First-principles data

Task: estimate the r2SCAN with HSE06's shift result for amorphous La43Ti38Ba19 oxide (remark: a learned potential made the glass).
Answer: computed optical gap E_opt from Tauc extrapolation 4.60 eV and refractive index at 633 nm 2.051

Q: What does r2SCAN with HSE06's shift give for Se0.95Ge0.05 glass (remark: a learned potential made the glass; this method failed a lab check: Tauc gap, between like materials)?
A: The computed optical gap E_opt from Tauc extrapolation is 1.51 eV.

Q: What does r2SCAN with HSE06's shift give for silicon boron calcium oxynitride glass (Si0.54B0.25Ca0.21O1.405N0.174) (remark: a learned potential made the glass)?
A: The computed optical gap E_opt from Tauc extrapolation is 5.94 eV and the refractive index at 633 nm is 1.583.

Q: What does r2SCAN with HSE06's shift give for silicon boron magnesium oxynitride glass (Si0.51B0.27Mg0.22O1.301N0.23) (remark: a learned potential made the glass)?
A: The computed optical gap E_opt from Tauc extrapolation is 5.76 eV and the refractive index at 633 nm is 1.591.

Task: estimate the r2SCAN with HSE06's shift result for amorphous Si oxynitride with 43% N (remark: a learned potential made the glass).
Answer: computed optical gap E_opt from Tauc extrapolation 5.22 eV and refractive index at 633 nm 1.717

Q: What does r2SCAN with HSE06's shift give for silicon zirconium oxynitride glass (Si0.89Zr0.11O1.455N0.364) (remark: a learned potential made the glass)?
A: The computed optical gap E_opt from Tauc extrapolation is 4.53 eV and the refractive index at 633 nm is 1.682.

Q: What does r2SCAN with HSE06's shift give for Si0.67K0.17Y0.16Ox glass (remark: a learned potential made the glass)?
A: The computed optical gap E_opt from Tauc extrapolation is 6.38 eV and the refractive index at 633 nm is 1.565.

Task: estimate the r2SCAN with HSE06's shift result for silicon aluminum oxynitride glass (Si0.79Al0.21O0.583N0.875) (remark: a learned potential made the glass).
Answer: computed optical gap E_opt from Tauc extrapolation 5.12 eV and refractive index at 633 nm 1.848